Simulation summary

With PBEsol on rescaled r²SCAN geometries, we obtain for He trapped at a vacancy of Ti in TiAl3 (space group I4/mmm) (He adjacent to 12 Al) (remark: not checked against measurements) an E_b of interstitial He to the vacancy (no ZPE, E_b > 0 for attraction) of 2.36 eV and a He–vacancy binding energy (relative to interstitial He, positive for attraction, with r2SCAN ZPE correction) of 2.39 eV.
With RPBE on rescaled r²SCAN geometries, we obtain for He trapped at a vacancy of V in VSi2 (space group P6_222) (He coordination: 10 Si + 4 V) (remark: not checked against measurements) an E_b of interstitial He to the vacancy (no ZPE, E_b > 0 for attraction) of 3.64 eV and a He–vacancy binding energy (relative to interstitial He, positive for attraction, with r2SCAN ZPE correction) of 3.65 eV.
Calculations on He trapped at a vacancy in W (space group Pm-3n) (the lowest of the inequivalent W sites, He next to 14 W) with r2SCAN (remark: not checked against measurements) yield an E_b of interstitial He to the vacancy (no ZPE, E_b > 0 for attraction) of 3.96 eV and a binding energy E_b between the vacancy and the He interstitial (zero-point vibrations included, positive if binding is favourable) of 3.97 eV.
Calculations on He trapped at a vacancy of N in TaN (space group P-62m) (He coordination: 3 Ta + 1 N) with r2SCAN (remark: not checked against measurements) yield an E_b of interstitial He to the vacancy (no ZPE, E_b > 0 for attraction) of 1.10 eV and a binding energy E_b between the vacancy and the He interstitial (zero-point vibrations included, positive if binding is favourable) of 1.07 eV.